Computed values

Compound, Symmetry, System, Method, Remark, Result
Al0.875Mo0.125P, F-43m, random alloy, r2SCAN, -, avg. NN spacing (Al–P) 2.37 Å; avg. NN spacing (Mo–P) 2.43 Å
BaRu0.5Cr1.5As2, I4/mmm, random alloy, r2SCAN, -, mixing energy 30.0 meV per atom; mixing enthalpy interaction parameter 0.399 eV per shared site; calculated density 6.18 g/cm³; relative volume of mixing ΔV_mix/V_Vegard 0.0 %
Cr₀.₂₅Mg₀.₇₅O, Fm3̄m, chemically disordered alloy, r2SCAN, "The cell didn't keep the structure that is given, since it was strained by 5%, so its values are those of a distorted form", mixing energy 22.9 meV per atom; mixing enthalpy interaction parameter 0.244 eV per shared site; net spin magnetic moment per atom 0.00 μ_B/atom; calculated density 4.05 g/cm³; relative volume of mixing ΔV_mix/V_Vegard 2.1 %
Li2Ba2SbAs, P-6m2, "Li vacancy, site 1a at 0 0 0", HSE06, further charges may be stable, acceptor ionization energy (0/-) 0.01 eV; (0/-) defect level below the bottom of the conduction band 1.33 eV
CaBiO₂F(001) surface, P2₁/m, "terminated by Bi over O, from the bulk band edges", HSE06, -, CBM depth below vacuum 1.50 eV
Mg₂NiRh₅B₂, P4/mbm, "B diffusion via vacancies, path: the easiest", r2SCAN on a learned potential's paths, -, diffusion barrier 2.29 eV
KZr(HPO₄)(PO₄), P2/c, "point defect V_{O}, Wyckoff site 4g, x = 0.25, y = 0.29, z = 0.21, growth conditions minimizing the defect's E_form", r2SCAN with HSE06 band edges, further charges may be stable, defect formation energy of the +2 charge state for EF at the valence band edge -3.36 eV; defect formation energy of the +1 charge state for EF at the valence band edge -0.02 eV; defect formation energy of the 0 charge state for EF at the valence band edge 2.82 eV
BiGaIr₂S₆, P2₁/m, "point defect V_{Bi}, at the allowed chemical potentials that minimize its formation energy", r2SCAN with HSE06 band edges, further charges may be stable, defect formation energy of the +1 charge state for EF at the valence band edge 1.80 eV; defect formation energy of the -1 charge state for EF at the valence band edge 2.13 eV; defect formation energy of the -3 charge state for EF at the valence band edge 3.41 eV
silicon, -, B_{Si}-Crᵢ, HSE06, shallow levels aren't counted, highest stable charge state 1 e; lowest charge at which the defect is stable 0 e
copper diselenide, Pa3̄, "point defect V_{Cu}[0], in the copper-rich limit", r2SCAN, -, energy of formation 0.89 eV
Li₄P₂O₈·4H₂O(100) surface, P2₁/c, terminated by H over LiO, r2SCAN, -, γ_surf 0.29 J/m^2
BiInS₃, Pnma, "point defect S_{Bi}, at the allowed chemical potentials that minimize its formation energy", r2SCAN+rVV10 with HSE06 band edges, further charges may be stable, defect formation energy with EF halfway between the VBM and CBM 1.40 eV
GaAl₃N₄, Pmn2₁, -, r2SCAN with HSE06 band edges, -, p-type limit of EF − EV 0.29 eV; depth of the n-type pinning level below EC -0.04 eV
La₂TiVN₅(100) surface, Cmc2₁, "terminated by La₂TiVN₅ over La₂TiVN₅, from the bulk band edges", HSE06, -, CBM depth below vacuum 2.10 eV
ZnSiAsP, Cc, "point defect C_{P}, at the allowed chemical potentials that minimize its formation energy", r2SCAN with HSE06 band edges, -, defect formation energy with EF halfway between the VBM and CBM 1.52 eV
monoclinic zirconium oxide, -, Ca_{Zr}-Nb_{Zr}, PBE0, -, (-/2-) defect level above the top of the valence band 4.61 eV; (2-/3-) defect level above the top of the valence band 5.23 eV
FeNbF₆(011̄) surface, P1̄, "terminated by F over 2 F, from the bulk band edges", r2SCAN+U, -, ionisation energy 5.16 eV
zinc-blende BeSe, F-43m, "Cu on Be's site, in the growth that favours it most", r2SCAN with HSE06 band edges, further charges may be stable, defect formation energy of the 0 charge state for EF at the valence band edge 0.28 eV; defect formation energy of the -1 charge state for EF at the valence band edge 1.93 eV
CaAgScS₃, P2₁/m, point defect Sr_{Ag}, HSE06, -, (+/0) defect level above the top of the valence band 1.54 eV; donor ionization energy (+/0) 0.02 eV
Ca₅(BO₃)₃F, Cm, "point defect Li_{Ca}, 4b lattice site, (x, y, z) = (0.23, 0.18, 0.64), growth limit where this defect forms most easily", r2SCAN with HSE06 band edges, further charges may be stable, defect formation energy with EF halfway between the VBM and CBM -0.37 eV
titanium mononitride, -, Ti-vacancy-assisted migration of Ti-site Zr, r2SCAN, -, migration barrier for 3D percolation 4.48 eV; highest saddle-point energy for solute jumps 4.48 eV
Rb₄P₂₁I(110) surface, Cmcm, terminated by half a plane of P over I, r2SCAN+rVV10, -, directionally averaged tensile surface stress 0.1 N/m
Co(OH)2, C2/m, "(110) surface, ending in OH over Co", r2SCAN+U+rVV10, -, γ_surf 0.68 J/m^2
RbDyO₂, R3̄m, "point defect Dy_{Rb}, at the allowed chemical potentials that minimize its formation energy", r2SCAN with HSE06 band edges, further charges may be stable, defect formation energy of the +2 charge state for EF at the valence band edge -4.21 eV; defect formation energy of the +1 charge state for EF at the valence band edge 0.12 eV; defect formation energy of the 0 charge state for EF at the valence band edge 5.18 eV; defect formation energy of the -1 charge state for EF at the valence band edge 10.09 eV